DFT results

crystal & case & functional & remark & result \\
\hline
Ge(100)-(2×1), with one H on each dimer atom & etch step (*Ge)2(*GeH)Ge• + CH3Cl(g) → (*Ge)2(*GeH)GeCl + CH3(g) (the dangling bond taking Cl from CH3Cl), 1.28 nm² cell & HSE06-D3(BJ)//r2SCAN+rVV10 & its k-points omit Γ, so the gap may be too wide & lowest unoccupied eigenvalue of the reacted slab, referenced to the vacuum level, with no gas-phase products present -3.67 eV \\
H/Si(111) at a coverage of one H on every top-layer Si atom & etch step (*Si)GeH2(OH) + H(g) → *Si• + GeH3(OH)(g) (H• breaking the last Ge-Si back bond, from the Ge side), 1.15 nm² surface cell & r2SCAN+rVV10 & its k-points omit Γ, so the gap may be too wide & lowest unoccupied eigenvalue of the reacted slab, referenced to the vacuum level, with no gas-phase products present -3.95 eV \\
(101) face of α-cristobalite (SiO$_2$) bearing 4.9 single silanols (≡Si–OH) per square nanometre & reaction O-InMe2* + H2Se → O-InMe(SeH)* + CH4 (co-reactant's ligand exchange; following O-H* + InMe3 → O-InMe2* + CH4; the grafted In is bonded to one O and one OH of the surface), 1.63 nm² supercell & HSE06-D3(BJ)//r2SCAN+rVV10 & - & lowest unoccupied eigenvalue of the final-state slab (E$_{vac}$ = 0, any gas-phase product removed) -1.56 eV \\
H/Si$_{0.5}$Ge$_{0.5}$(100)-(2×1) at a coverage of one H on each dimer atom & etch step (*Ge)2(*SiH)Ge• + CF4(g) → (*Ge)2(*SiH)GeF + CF3(g) (the dangling bond taking F from CF4), 1.22 nm² surface cell & HSE06-D3(BJ)//r2SCAN+rVV10 & its k-points omit Γ, so the gap may be too wide; one random arrangement of the alloy & lowest unoccupied eigenvalue of the reacted slab, referenced to the vacuum level, with no gas-phase products present -3.56 eV \\
hydroxylated Al$_2$O$_3$(0001) of the α phase, with 15.3 bridging OH groups per nm² & reaction O-H* + O-Y(OH)2* → (O)2Y(OH)* + H2O (condensation; following O-H* + YCp3 → O-Y(C5H5)2* + CpH and then O-Y(C5H5)2* + H2O → O-Y(C5H5)(OH)* + CpH and then O-Y(C5H5)(OH)* + H2O → O-Y(OH)2* + CpH; the grafted Y is bonded to one O and two OH of the surface), 1.37 nm² supercell & HSE06-D3(BJ)//r2SCAN+rVV10 & - & lowest unoccupied eigenvalue of the final-state slab (E$_{vac}$ = 0, any gas-phase product removed) -1.03 eV \\
β-Si$_3$N$_4$(0001) terminated with 6.0 NH$_2$ and 6.0 NH groups per nm² & reaction N-H* + BMe3 → N-BMe2* + CH4 (first ligand exchange), 1.50 nm² supercell & HSE06-D3(BJ)//r2SCAN+rVV10 & - & lowest unoccupied eigenvalue of the final-state slab (E$_{vac}$ = 0, any gas-phase product removed) -0.85 eV \\